[rev-vdW-DF2] HfTaSe₄ (space group No. 164): DOS within ~0.4 eV of EF = 0.360 states/eV per atom
[PBE] HfPdBi (space group I4mm): DOS within ~0.4 eV of EF = 0.534 states/eV per atom
[r2SCAN] Pt₂GeSi (space group No. 51), neutral Ge antisite on the Pt site (next to 2 Ge and 4 Si), 32-atom cell: DOS within ~0.4 eV of EF = 0.292 states/eV per atom
[r2SCAN] lithium iron arsenide (LiFeAs) (space group No. 129), Cd atom occupying a Li lattice site, 1 in 8 (remark: doubtful: it relaxed to a cell whose proportions differ from the given one's by over 8%): DOS within ~0.4 eV of EF = 0.420 states/eV per atom, near-EF spin polarization = -13.33 %, net spin magnetization integrated over the cell = 21.81 Bohr magnetons, largest local spin magnetic moment μ_spin = 2.840 Bohr magnetons
[rSCAN] Zn₂Al₅ (space group No. 12): DOS within ~0.4 eV of EF = 0.361 states/eV per atom
[PBE] Pb₂HfNbO₆ (space group No. 123) (remark: doubtful): DOS within ~0.4 eV of EF = 0.298 states/eV per atom
[PBE+U] SrCaCrReO6 (space group F-43m) (remark: doubtful): DOS within ~0.4 eV of EF = 0.231 states/eV per atom, near-EF spin polarization = -94.03 %, largest local spin magnetic moment μ_spin = 2.676 Bohr magnetons
[PBE] Pt₃NiSi₄ (space group No. 6): DOS within ~0.4 eV of EF = 0.266 states/eV per atom
[PBEsol] LiYHfZr (space group No. 156), Ta atom occupying a Hf lattice site, 11.1% Ta: DOS within ~0.4 eV of EF = 1.061 states/eV per atom
[LDA] Si4CGe3 (space group R3m): DOS within ~0.4 eV of EF = 0.068 states/eV per atom
[PBEsol] NbZrN₂ (space group No. 187), O atom occupying a N lattice site, 1 in 18: DOS within ~0.4 eV of EF = 0.373 states/eV per atom
[r2SCAN] Ti₅SnN₆ (space group No. 12), neutral N monovacancy (next to 2 Sn and 4 Ti), 24-atom cell: DOS within ~0.4 eV of EF = 0.437 states/eV per atom
[PBE+D3] gold (Au) (remark: doubtful): DOS within ~0.4 eV of EF = 0.345 states/eV per atom
[PBE+D3(BJ)] Re₂WMoTe₈ (space group No. 6): DOS within ~0.4 eV of EF = 0.406 states/eV per atom
[PBE] ZrTaC2 (space group R-3m), neutral C vacancy, 28-atom cell: DOS within ~0.4 eV of EF = 0.268 states/eV per atom
[PBE] FeCo₇ (space group No. 123), Au atom occupying a Co lattice site (site 2 of 4), 3.57% Au: DOS within ~0.4 eV of EF = 1.112 states/eV per atom, near-EF spin polarization = -54.90 %, net spin magnetization integrated over the cell = 53.49 Bohr magnetons, largest local spin magnetic moment μ_spin = 2.587 Bohr magnetons